an O vacancy near the interface of orthorhombic Hf0.5Zr0.5O2(100) on amorphous Al2O3, 4.2 Å into the amorphous Al2O3 from interface 1, at a site bonded to 3 Al
functional: HSE
remark: one site in one model; shallow levels aren't counted; a lower structure may be missing
lowest-formation-energy charge state at the VBM of orthorhombic Hf₀.₅Zr₀.₅O₂: 2 e
lowest-energy charge state with the Fermi level at the conduction-band minimum of orthorhombic Hf₀.₅Zr₀.₅O₂: 0.00 e

O vacancy near the interface of orthorhombic Hf₀.₅Zr₀.₅O₂(100) on amorphous SiO₂, 5.9 Å from interface 1, on the orthorhombic Hf₀.₅Zr₀.₅O₂ side
functional: HSE
remark: one site in one model; shallow levels aren't counted
lowest-formation-energy charge state at the VBM of orthorhombic Hf₀.₅Zr₀.₅O₂: 2 e
lowest-energy charge state with the Fermi level at the conduction-band minimum of orthorhombic Hf₀.₅Zr₀.₅O₂: -2 e